Simulation summary

| formula | space group | functional | result |
|---|---|---|---|
| CsLi₄NbO₅ | P1̄ | r2SCAN | nearest neighbours (Li–O) 1.83 Å; nearest neighbours (Nb–O) 1.85 Å; nearest neighbours (Cs–O) 3.04 Å |
| Ca2Al3Si4 | Cmc21 | r2SCAN | nearest neighbours (Si–Si) 2.44 Å; nearest neighbours (Al–Si) 2.59 Å; nearest neighbours (Ca–Al) 3.11 Å; nearest neighbours (Ca–Si) 3.13 Å |